With r2SCAN ΔSCF, we obtain for As on N's site next to interstitial Ga in wurtzite GaN (P63mc) (charge +1, atom: Ga with 2 N at 1.96 to 1.97 Å, 3 Ga at 2.15 to 2.67 Å and 1 As at 2.43 Å, part of the defect) (remark: such values missed their lab check, which had only other elements) a core-level Ga 2p binding-energy shift (relative to the perfect crystal) of 0.40 eV, an initial-state part of the Ga 2p shift (relative to the perfect crystal) of 0.97 eV and a final-state (screening) part of the Ga 2p shift (relative to the perfect crystal) of -0.57 eV.
Calculations on a Ga atom (bonded to 3 N at 1.87 to 1.90 Å; 2.2 Å from the defect's centre; 1.3 Å into the Al0.25Ga0.75N from the interface at the Ga face (0001) of Al0.25Ga0.75N) at an O vacancy (charge +2; 0.8 Å into the amorphous Al2O3 from the interface at the Ga face (0001) of Al0.25Ga0.75N) in a stack of Al2O3 on (0001) Al0.25Ga0.75N with HSE06 ΔSCF (remark: atoms' shifts narrowly missed their lab check; one small model of the interface; the glass has partly ordered) yield a core-level Ga 2p binding-energy shift (relative to the mean line inside the Al0.25Ga0.75N without the defect) of 1.64 eV.
Calculations on a Ga atom (neighbours O at 1.83, 1.86, 1.89 and 1.91 Å; nearest metal In at 3.10 Å; 3.9 Å from the defect) at an O vacancy (charge +2; the missing O was bonded to 2 In and 1 Ga; nearest metals Ga at 2.0 Å, In at 2.4 Å, Zn at 2.8 Å, Ga at 2.8 Å and In at 2.8 Å) in low-density non-crystalline InGaZnO4 (mass density 4.75 g/cm³) with r2SCAN ΔSCF (remark: not checked against measurements; a learned potential made the glass; includes a lasting rearrangement of the glass; without the cell's charged background, about 0.2 eV higher per unit of positive charge) yield a core-level Ga 2p binding-energy shift (relative to its element's mean in the defect-free film) of 0.21 eV.
With r2SCAN ΔSCF, we obtain for a Ga atom (with a share of the trapped electrons; neighbours O at 1.90, 1.92 and 1.95 Å; nearest metal Ga at 2.51 Å; 1.22 Å from the defect) at an O vacancy (charge 0; the missing O was bonded to 3 Ga; nearest metals Ga at 1.2 Å, Ga at 1.9 Å, Ga at 2.5 Å, Ga at 3.3 Å and Ga at 3.4 Å) in amorphous form of Ga2O3 (remark: not checked against measurements; a learned potential made the glass; includes a lasting rearrangement of the glass) a core-level Ga 2p binding-energy shift (relative to its element's mean in the defect-free film) of -0.02 eV.